Relaxed structures from a DFT study of the reaction Mo(CH2CHCH2)Cp(CO)2* → Mo(CH2CHCH)Cp(CO)2* + H* on Mo(110) precovered with 11.4 O per nm²

They can include metastable forms and reference structures, such as a clean host or a free molecule. Learned potentials proposed many of the starting structures, and made any amorphous part.

A slab (Mo100O20), relaxed in rev-vdW-DF2 with the first 50 atoms held:
120
Lattice="13.6343 0 0 -4.5448 12.8545 0 0 0 25" pbc="T T F"
Mo 0 0 6
Mo 2.727 0 6
Mo 5.454 0 6
Mo 8.181 0 6
Mo 10.907 0 6
Mo -0.909 2.571 6
Mo 1.818 2.571 6
Mo 4.545 2.571 6
Mo 7.272 2.571 6
Mo 9.998 2.571 6
Mo -1.818 5.142 6
Mo 0.909 5.142 6
Mo 3.636 5.142 6
Mo 6.363 5.142 6
Mo 9.089 5.142 6
Mo -2.727 7.713 6
Mo 0 7.713 6
Mo 2.727 7.713 6
Mo 5.454 7.713 6
Mo 8.181 7.713 6
Mo -3.636 10.284 6
Mo -0.909 10.284 6
Mo 1.818 10.284 6
Mo 4.545 10.284 6
Mo 7.272 10.284 6
Mo 0.909 1.286 8.226
Mo 3.636 1.286 8.226
Mo 6.363 1.286 8.226
Mo 9.089 1.286 8.226
Mo 11.816 1.286 8.226
Mo 0 3.856 8.226
Mo 2.727 3.856 8.226
Mo 5.454 3.856 8.226
Mo 8.181 3.856 8.226
Mo 10.907 3.856 8.226
Mo -0.909 6.427 8.226
Mo 1.818 6.427 8.226
Mo 4.545 6.427 8.226
Mo 7.272 6.427 8.226
Mo 9.999 6.427 8.226
Mo -1.818 8.998 8.226
Mo 0.909 8.998 8.226
Mo 3.636 8.998 8.226
Mo 6.363 8.998 8.226
Mo 9.089 8.998 8.226
Mo -2.727 11.569 8.226
Mo 0 11.569 8.226
Mo 2.727 11.569 8.226
Mo 5.454 11.569 8.226
Mo 8.181 11.569 8.226
Mo 1.717 2.564 10.441
Mo 4.457 2.577 10.444
Mo 12.632 2.563 10.449
Mo 11.776 5.13 10.414
Mo -2.669 7.704 10.44
Mo 8.228 7.731 10.431
Mo -3.631 10.28 10.434
Mo 7.268 10.304 10.415
Mo 5.427 0.01 10.466
Mo 8.151 0.013 10.46
Mo 10.867 0.004 10.453
Mo 7.192 2.6 10.462
Mo 9.917 2.572 10.463
Mo 0.85 5.166 10.472
Mo 3.576 5.178 10.48
Mo 6.315 5.192 10.476
Mo 9.077 5.158 10.454
Mo 0.032 7.711 10.476
Mo 2.76 7.714 10.519
Mo 5.49 7.717 10.538
Mo -0.901 10.286 10.459
Mo 1.839 10.304 10.451
Mo 4.562 10.298 10.456
Mo -1.855 12.849 10.466
Mo 9.041 12.843 10.471
Mo 9.21 9.065 12.526
Mo 2.302 3.834 12.627
Mo 5.039 3.825 12.628
Mo 7.876 3.879 12.612
Mo 10.187 6.509 12.587
Mo -1.781 9.143 12.637
Mo 6.189 1.341 12.73
Mo 8.898 1.302 12.713
Mo 11.626 1.317 12.701
Mo 0.721 1.36 12.716
Mo 3.449 1.35 12.717
Mo 10.535 3.804 12.713
Mo -0.438 3.854 12.653
Mo 7.594 6.524 12.682
Mo 0.978 9.145 12.665
Mo 3.718 9.122 12.694
Mo 6.502 9.075 12.658
Mo 5.454 11.616 12.714
Mo 8.196 11.6 12.667
Mo -2.753 11.674 12.655
Mo -0.04 11.678 12.713
Mo 2.684 11.658 12.717
Mo -0.579 6.536 12.796
Mo 2.217 6.452 12.948
Mo 4.97 6.462 13.018
O 11.638 5.319 13.617
O 0.907 5.023 13.706
O 6.424 5.041 13.664
O 3.63 5.062 13.716
O -0.458 9.986 13.85
O -0.623 2.268 13.896
O 2.104 2.268 13.908
O 4.836 2.27 13.908
O 7.582 2.317 13.874
O 10.292 2.272 13.912
O 0.775 7.529 13.855
O 2.383 10.007 13.888
O 5.202 9.964 13.872
O -4.083 12.531 13.864
O -1.406 12.549 13.896
O 4.102 12.53 13.914
O 6.885 12.504 13.877
O 1.348 12.568 13.923
O 3.59 7.533 13.959
O 6.41 7.546 13.956
